Calculated properties

1. substrate-free HfO2 film with a thickness of 2 cation layers, cut parallel to the (010) plane of the polar Pca21 crystal, P ∥ c, 2 × (O → 2 F) per face, 26 Å² cell: PBEsol on r2SCAN+rVV10 geometries (remark: not checked against measurements; it may have no barrier to the lower form; only metastable) surface energy γ (mean of both faces, relative to the crystal and free HF and H2O at 0 K) -0.82 J/m², energy above the monoclinic bulk (space group P21/c), with HF and H2O referenced to the free molecules at 0 K -616.8 meV per cation
2. T-phase (P42/nmc) Hf0.5Zr0.5O2 (001) film with 6 layers of metal ions and vacuum on both sides, 1 O replaced (2 Cl for each) per 26 Å² surface cell per side, layer-by-layer Hf/Zr ordering, indices of the 3.6 × 3.6 × 5.2 Å bulk cell: one-shot HSE06 on r2SCAN+rVV10 orbitals and geometries (remark: not checked against measurements; it may have no barrier to the lower form; only metastable) surface energy γ (mean of both faces, relative to the crystal and free HCl and H2O at 0 K) 1.24 J/m², energy above the monoclinic bulk (space group P21/c), with HCl and H2O referenced to the free molecules at 0 K 455.2 meV per cation